DFT results

Q: What does r²SCAN give for ScMgCu4 (space group F-43m)?
A: The mean E_vac for a set of vacancies is 1.38 eV.

Q: What does r²SCAN give for Al2Re3Mo (space group P4mm)?
A: The mean E_vac for a set of vacancies is 2.44 eV.

Q: What does r²SCAN give for SnY2Sb (space group Cmcm)?
A: The mean E_vac for a set of vacancies is 1.85 eV.

Task: estimate the r²SCAN result for TaRuSi (space group Pnma).
Answer: mean E_vac for a set of vacancies 2.37 eV

Task: estimate the r²SCAN result for GaCoNb4 (space group Pm).
Answer: mean E_vac for a set of vacancies 2.31 eV

Task: estimate the r²SCAN result for NiCu7 (space group Fm-3m).
Answer: mean E_vac for a set of vacancies 1.18 eV

Task: estimate the r²SCAN result for Ca4GeSi3 (space group Pmm2).
Answer: mean E_vac for a set of vacancies 1.29 eV

Q: What does r²SCAN give for AlZn16Y2 (space group R3m)?
A: The mean E_vac for a set of vacancies is 0.65 eV.

Task: estimate the r²SCAN result for Zn3Sc4Li (space group I4/mmm).
Answer: mean E_vac for a set of vacancies 1.09 eV

Q: What does r²SCAN+rVV10 give for Eu3Zn2Sb4 (space group C2/m)?
A: The mean E_vac for a set of vacancies is 1.03 eV.

Q: What does r²SCAN give for AlCu3Ho3Si2 (space group Amm2)?
A: The mean E_vac for a set of vacancies is 1.84 eV.

Task: estimate the r²SCAN result for CuNdSi (space group P6_3/mmc).
Answer: mean E_vac for a set of vacancies 2.11 eV